DFT results

r2SCAN shifted to the HSE06 gap predicts that Y2SbH3 in C2/m has a calculated onset above band gap of 0.33 eV, an onset of direct absorption at 10 per μm of 1.44 eV, a direct absorption at 589 nm of 31 per μm and an efficiency of an ideal solar cell 0.5 μm thick by direct absorption of 13.7 %.
r2SCAN predicts that Ta2Mo3 in I4/mmm, tetragonal has an elastic constant (C11) of 442 GPa, an elastic constant (C12) of 148 GPa, an elastic constant (C13) of 155 GPa, an elastic constant (C33) of 429 GPa, an elastic constant (C44) of 79.1 GPa and an elastic constant (C66) of 79.1 GPa.
r2SCAN gives CsLu2Cu3Se5 in Cmcm a quadrupole coupling size (Lu) of 501 MHz and a highest NQR line (Lu) of 105 MHz.
r2SCAN+U shifted to the HSE06 gap gives Ba3CoO5 in I4/mcm, tetragonal a calculated onset above band gap of 0.10 eV, an onset of direct absorption at 10 per μm of 3.02 eV, a direct absorption at 589 nm of 0.14 per μm and an efficiency of an ideal solar cell 0.5 μm thick by direct absorption of 18.0 %.
r2SCAN predicts that Ba8In in I4/mmm, tetragonal has a plasma frequency of 1.45 eV, a rms Fermi velocity of 2.41 ×10⁵ m/s, a resistivity times mean free path of 59.3 ×10⁻¹⁶ Ω m², a lowest plasma frequency of 1.37 eV, a highest plasma frequency of 1.62 eV and a resistivity times mean free path along best axis of 50.9 ×10⁻¹⁶ Ω m².
r2SCAN predicts that BaAg5In2 in Immm has a field gradient Vzz (Ba) of -5.52 ×10²¹ V/m², a field gradient's asymmetry (Ba) of 0.31, a quadrupole coupling size (Ba) of 31.5 MHz, a highest NQR line (Ba) of 16.0 MHz, a field gradient Vzz (In) of -12.0 ×10²¹ V/m² and a field gradient's asymmetry (In) of 0.47.
r2SCAN gives YRh3Ge2 in Imma, orthorhombic a bulk modulus of 168 GPa.
r2SCAN+rVV10 gives C5H12CuN2O4 in P-1, triclinic an elastic constant (C44) of 10.3 GPa, an elastic constant (C55) of 10.9 GPa, an elastic constant (C66) of 7.4 GPa, an elastic constant (C14) of -1.7 GPa, an elastic constant (C15) of -1.3 GPa and an elastic constant (C16) of 0.5 GPa.
r2SCAN predicts that MgAlF5 in P212121, orthorhombic has a mean Bader charge (Mg) of 1.81 e, a mean Bader charge (Al) of 2.64 e and a mean Bader charge (F) of -0.89 e.
r2SCAN+rVV10 predicts that Sn5S6 in C2/m, monoclinic has a bulk modulus of 42 GPa.
r2SCAN gives Gd6PoO12 in R-3, rhombohedral a largest spin moment within a sphere of 6.84 μB.
r2SCAN + SOC gives BiGaO3 in R-3, rhombohedral a valence spin splitting of 0.00 meV, a valence spin splitting coefficient α of 0.00 eV Å, a conduction spin splitting of 0.00 meV and a conduction spin splitting coefficient α of 0.00 eV Å.
HSE06 predicts that SrLaFe2O6 in R32, rhombohedral has a sizes of the largest moments within atomic spheres (Fe) of 3.80 μB and a sizes of the largest moments within atomic spheres (O) of 0.13 μB.
r2SCAN gives Co3Ni2 in R-3m a width of hyperbolic range of 0.00 eV and a mean interband ε2 from 800 to 2500 nm of 40.
r2SCAN+rVV10 predicts that RbTiSeS2 in P-1 has a mean electron mass of 1.80 electron masses.
r2SCAN gives Na2TlNpS4 in P2/m, monoclinic a field gradient Vzz (Tl) of -6.25 ×10²¹ V/m² and a field gradient's asymmetry (Tl) of 0.65.
r2SCAN gives CdNpTiO6 in P-31c, trigonal a net moment of 0.11 μB per atom.
r2SCAN + SOC gives C14H12CdO8S in P2/c a valence spin splitting of 0.00 meV, a valence spin splitting coefficient α of 0.00 eV Å, a conduction spin splitting of 0.00 meV and a conduction spin splitting coefficient α of 0.00 eV Å.
HSE06 gives SmBiNi2O6 in R3, rhombohedral (remark: 4f moments left out) a sizes of the largest moments within atomic spheres (Ni) of 1.69 μB.
r2SCAN+rVV10 predicts that titanium nitride fluoride in Pmmn, orthorhombic has an electron mass within layers of 0.51 m_e, an electron density of states mass of 2.2 m_e, an effective density of conduction states at 300 K of 8.2e+19 per cm³, a distance to the next conduction band of 0.66 eV, a hole mass of 0.37 m_e and a hole mass within layers of 0.25 m_e.
r2SCAN+rVV10 predicts that Ba3Al3P5 in R-3c, rhombohedral has a bulk modulus of 45 GPa.
r2SCAN gives HfTaNb6 in Amm2, orthorhombic an absorption of a small sphere in water (400 to 700 nm) of 16 μm²/μm³ and an absorption of a small sphere in water (700 to 1350 nm) of 3.4 μm²/μm³.
r2SCAN gives Bi2InO4F in C2/m an energy of formation of -1.66 eV per atom.
HSE06 predicts that Ca2RhN2 in C2/m has a calculated band gap of 0.24 eV.